Calculated properties

Crystal, Symmetry, System, Method, Remark, Result
Si(OEt)4 adsorbed on bare monoclinic HfO2(-111), -, "undissociated, 0.76 molecules/nm²", r²SCAN+rVV10, -, Bader net charge on the adsorbed molecule or its fragments 0.11 e; vacuum level shift upon adsorption -1.12 eV
CoSi2, -, "close-packed B-type step (triangular microfacet) on the (111) surface, fluorite phase, monolayer step from vicinal (221), unreconstructed 10.8 Å terraces topped by an intact Si-Co-Si triple layer, edge termination ranked second in stability by PBEsol at the middle of the chemical potential range, its most undercoordinated atom Si with 4 neighbors, 1 extra Si per repeat unit beyond bulk and terraces", LDA on rescaled PBEsol geometries, "rough, as it depends on the slab's thickness; such dipoles came out smaller than the few measured ones", step dipole moment per repeat unit (positive when it reduces the work function) -0.037 D
CF4/anatase TiO2(101) adsorption system with a bare substrate, -, "undissociated, 0.86 molecules/nm²", r²SCAN+rVV10, -, shortest bond from adsorbate F to surface Ti 2.53 Å; largest Δr(C–F) upon adsorption 0.030 Å
CH3CCH adsorbed on Al-terminated RuAl(100), -, -, detailed balance with unit sticking on RPBE//rev-vdW-DF2, the same calculation in rev-vdW-DF2 missed its lab check on binding energies; the program warned about an electronic state, "desorption rate constant at 200 °C, log10(k/s⁻¹) 5.1; desorption rate constant at 300 °C, log10(k/s⁻¹) 7.1; desorption rate constant at 400 °C, log10(k/s⁻¹) 8.5"
the reaction SiCl2(CH3)2* → SiCl(CH3)2* + Cl* on W(110), -, -, rev-vdW-DF2, -, "dTS(Si-Cl), breaking bond 2.33 Å; imaginary frequency of the transition state (magnitude, rigid slab) 157 cm-1; net adsorbate charge at the transition state from Bader analysis -0.29 e; ZPE correction to the forward barrier -0.03 eV"
tetragonal (P42/nmc) HfO2 with uncompensated vacancies on 1.56% of the O sites, -, "clamped to the polar phase's (001) plane at 0% biaxial strain, in its own lowest orientation, Hf32O63 cell", r²SCAN+rVV10, not checked against measurements, shortest pseudocubic lattice parameter 5.017 Å; intermediate pseudocubic lattice parameter 5.042 Å; longest edge of the pseudocubic cell 5.230 Å
amorphous SiO2 film surface with an areal OH density of 4.1/nm², -, "bis(tert-butylimido)bis(dimethylamido)molybdenum adsorbed on a full inhibitor layer of bis(dimethylamino)dimethylsilane (bound by SiMe2(NMe2)2 + H* → SiC4H12N* + C2H7N; 2.1 per nm²), surface cell area 1.45 nm²", rev-vdW-DF2//r²SCAN+rVV10, not checked against measurements; one patch of a glass that a learned potential made; the slab has a lower form, E_ads of the molecule (negative = bound) -0.73 eV
the reaction Rh(CH3C(O)CHC(CH2)O)(CO)2* → Rh(CO)2* + CH3C(O)CHC(CH2)O* on Si-terminated MnP-type RhSi(011) (axes b < a < c), -, -, r²SCAN+rVV10//rev-vdW-DF2, this method puts whole depositions too far uphill, ΔE_rxn (species adsorbed separately) -1.01 eV
sublimation Al2(NEt2)2(tBu)2Cl2(s) → Al2(NEt2)2(tBu)2Cl2(g), -, "molecular crystal, P-1, Z = 1 per primitive cell, hypothetical packing taken from the Ga analogue", rev-vdW-DF2, this method missed its lab check on differences between like compounds, ZPE(gas) − ZPE(crystal) -1.8 kJ/mol
elementary step SiHCl2* + * → SiHCl* + Cl* on NbSi2(10-12) with Si termination, -, -, r²SCAN+rVV10//rev-vdW-DF2, not checked against measurements, ΔE_rxn (species adsorbed separately) -0.69 eV
perovskite SrTiO3 with 4 Ca for Sr in 8 formula units, -, "one quasi-random cell, (001) film at +1% biaxial strain, space group Pm, pseudocubic axes a ≤ b", PBEsol on r²SCAN+rVV10 geometries, not checked against measurements; for one orientation of the dopants, "mean Born dynamical charge of titanium in the a direction 5.80 e; avg. Ti Born effective charge (BEC, bb component) 6.46 e; mean Born effective charge Z*cc of Ti 6.84 e; mean Born dynamical charge of oxygen in the a direction -2.79 e; avg. O Born effective charge (BEC, bb component) -3.01 e; mean Born effective charge Z*cc of O -3.12 e"
MoO2Cl2* → MoOCl2* + O* on Mo(110) precovered with 10.7 Si/nm², -, supercell area of 1.12 nm², harmonic transition-state theory on rev-vdW-DF2, "this method missed its lab check on clean surfaces' barriers; the barrier may be too high, as the path starts above the reactants' lowest state; the saddle has no imaginary mode on a rigid slab; the surface itself rearranges; may be too fast, as any rise to the separated fragments isn't counted", log10 of the reactive sticking probability at 300 °C 0.0
silicon on Al sites in the NiAl(110) / Ta-terminated WC-type TaN(0001) coincidence interface, -, "areal solute density 1/1.51 nm⁻², commensurate 13:20 surface cells, θ = 16.1°, ε(TaN) = 1.5%, -0.6%", PBEsol, "the same calculation in r2SCAN missed its lab check; an idealized interface, with no sites tried inside the TaN; the conductor would break within itself first", "Rice-Wang strengthening energy per solute atom (positive = strengthening, negative = embrittling), solute remaining on the NiAl surface 0.48 eV"
amorphous oxide of Ga and Zn in the atomic ratio 1:1, -, "Ga atom (bonded to 4 O; 2.90 Å from the defect) at interstitial H (charge +1; as a hydroxyl; nearest metals Ga at 2.4 Å, Ga at 2.4 Å, Ga at 2.9 Å, Ga at 3.1 Å and Ga at 3.7 Å)", r2SCAN, such values missed their lab check; a learned potential made the glass, gallium-71 quadrupolar coupling C_Q -17.0 MHz; electric field gradient asymmetry parameter 0.74
TlAu5K3, No. 74, "structure optimized with r2SCAN, axes chosen so that b > c > a", PBEsol + Boltzmann transport with a constant mean free path, not checked against measurements, "orbital MR (B ⊥ I, Bλ = 100 T nm, three-axis average) 4.4 %; orbital MR (B ⊥ I, Bλ = 1000 T nm, three-axis average) 90 %; longitudinal orbital magnetoresistance Δρ/ρ at Bℓ = 100 T nm, averaged over three axes 3.0 %; longitudinal orbital magnetoresistance Δρ/ρ at Bℓ = 1000 T nm, averaged over three axes 38 %"
rutile TiO2 supercell (16 formula units) containing 1 oxygen vacancy and 1 Mg substituting for Ti, -, "energetically most favorable arrangement found, stress-free monoclinic cell (Cm)", PBEsol, not checked against measurements, "wavenumber of the lowest-lying optic mode at the Brillouin-zone centre (47-atom cell, no LO–TO splitting) 56 cm-1; highest Γ-point optical phonon frequency (47-atom cell, without LO-TO splitting) 852 cm-1"